Calculated properties

We ran diffusion Monte Carlo on cohesion (with LDA's fixed nodes, against r2SCAN+rVV10) on MgIBr [P3m1, trigonal] and found that its diffusion Monte Carlo correction to the cohesive energy is -0.11 eV per atom.
When B24C3O2 [Cm, monoclinic] is calculated with r2SCAN+rVV10, the energy above the lowest-energy combination of other phases is 14 meV per atom.
When Sr2Cu3Co2N3 [Cmcm] is calculated with r²SCAN, the maximum on-site magnetic moment is 1.91 μ_B, the magnetic polarization J is 0.00 T, the abs((N_↑ − N_↓)/(N_↑ + N_↓)) at EF is 0.00 % and the energy by which FM order is favored over the best competing order is -46 meV per magnetic atom.
We ran PBEsol on Co2PdZn2 [I4/mmm] and found that its magnetic moment is 0.0 μB/atom.
We ran r2SCAN+U on Li2MnVO4F [Pnma] and found that its calculated VBM–CBM gap is 2.1 eV.
When Au2IrWSe6 [P6_3/mcm, hexagonal] is calculated with r2SCAN+rVV10, the magnetic moment is 0.0 μB/atom.
When Sc4MnRuIn2 [P4/mmm, tetragonal] (double counting: fixed, bands: pbesol, kelvin: 600) is calculated with PBEsol+DMFT at 600 K with a fixed double counting, paramagnetic, the DMFT gap in the paramagnetic phase is 0.0 eV, the long-time μ_loc (DMFT) is 3.61 μ_B and the instantaneous local moment (DFT+DMFT) is 3.72 μ_B.
We ran r²SCAN on Zn2HfO4 [P4_122, tetragonal] and found that its ρ_calc is 7.56 g/cm^3, its energy above the lowest-energy combination of other phases is 77 meV per atom and its cohesive energy of the solid is 5.44 eV per atom.